First-principles data

Within DFT-PBEsol, the (010) facet of WGeSi [Cm] (film thickness 9.2 Å) is found to have a surface energy of 2.20 J/m². Within PW91, the (001) facet of B20 nickel monosilicide (film thickness 4.5 Å) (remark: doubtful: it includes the strain energy of another functional's geometry) is found to have a surface energy of 1.07 J/m². The (100) facet of monoclinic gallium oxide (film thickness 11.9 Å) was studied in PBE+D4 (remark: doubtful: it includes the strain energy of another functional's geometry), where its surface energy equals 0.83 J/m². The (11-20) surface of TaCu [R-3m] (5.6 Å film) was studied in DFT-PBE, where its surface energy equals 1.87 J/m². Within DFT-PBEsol, the (11-20) facet of AlInPAs [P3m1] (film thickness 4.1 Å) is found to have a surface energy of 0.59 J/m². Within PW91, the (010) facet of PdLi$_{2}$O$_{2}$ [Immm] (film thickness 7.6 Å) (remark: doubtful: it includes the strain energy of another functional's geometry) is found to have a surface energy of 0.61 J/m². The (010) facet of SnSi$_{2}$CGe$_{2}$ [Imm2] (film thickness 3.8 Å) was studied in DFT-PBEsol, where its surface energy equals 0.80 J/m². Within DFT-PBE, the (11-20) facet of Nb$_{3}$ZrC$_{4}$ [R-3m] (film thickness 6.4 Å) (remark: doubtful: it includes the strain energy of another functional's geometry) is found to have a surface energy of 3.05 J/m². The (11-20) face of LuY2Ni3Sb3 [P3m1, trigonal] (t_film = 4.5 Å) was studied in DFT-PBE, where its surface energy equals 1.16 J/m². The (11-20) facet of AlBN$_{2}$ [R3m] (film thickness 8.5 Å) was studied in rev-vdW-DF2 (remark: doubtful: it includes the strain energy of another functional's geometry), where its surface energy equals 1.52 J/m². The (001) surface of LaLuO3 [Pnma] (8.7 Å film) was studied in MACE-MPA-0+D3(BJ) (machine-learned potential), where its surface energy equals 1.45 J/m². The (11-20) facet of LaH$_{2}$F [P6/mmm] (film thickness 4.1 Å) was studied in DFT-PBE, where its surface energy equals 0.47 J/m². The (010) facet of ordered Hf$_{0.25}$Ti$_{0.75}$N [C2/m] (film thickness 7.7 Å) was studied in DFT-PBE, where its surface energy equals 2.70 J/m². Within r²SCAN+D4, the (11-20) facet of Zn$_{3}$Cd$_{2}$S$_{3}$Te$_{2}$ [R3m] (film thickness 6.3 Å) (remark: doubtful: it includes the strain energy of another functional's geometry) is found to have a surface energy of 0.36 J/m². Within DFT-r2SCAN, the (110) facet of VTiGe$_{4}$ [F222] (film thickness 6.4 Å) is found to have a surface energy of 1.18 J/m². Within SCAN, the (11-20) facet of wurtzite cadmium sulfide [P6$_{3}$mc] (film thickness 10.5 Å) (remark: doubtful: it includes the strain energy of another functional's geometry) is found to have a surface energy of 0.43 J/m². The (11-20) facet of millerite-type nickel selenide (film thickness 14.8 Å) was studied in SevenNet-0 (machine-learned potential), where its surface energy equals 0.27 J/m². Within PET-OMAD-S (machine-learned potential), the (100) facet of Ag$_{2}$Sc [I4/mmm] (film thickness 5.4 Å) is found to have a surface energy of 1.61 J/m². The (11-20) surface of FeNiCu [P3m1] (5.0 Å film) was studied in DFT-PBEsol, where its surface energy equals 2.43 J/m². The (100) surface of ZrPtSi2 [Pmn21] (6.1 Å film) was studied in DFT (LDA), where its surface energy equals 1.51 J/m². The (110) facet of AgBa$_{2}$Sb [Fm-3m] (film thickness 8.7 Å) was studied in SevenNet-0 (machine-learned potential), where its surface energy equals 0.30 J/m². Within DFT-PBEsol, the (10-10) facet of hexagonal zinc selenide (film thickness 3.4 Å) is found to have a surface energy of 0.32 J/m². Experiment gives ZnSe (F-43m) a surface energy of 0.6 J/m² ((110) face, fracture energy, fracture experiments). Within SCAN, the (11-20) facet of InScO$_{3}$ [R3c] (film thickness 10.7 Å) (remark: doubtful: it includes the strain energy of another functional's geometry) is found to have a surface energy of 1.54 J/m². The (010) facet of CdNiPt$_{2}$ [C2/m] (film thickness 6.9 Å) was studied in DFT-PBE, where its surface energy equals 1.57 J/m².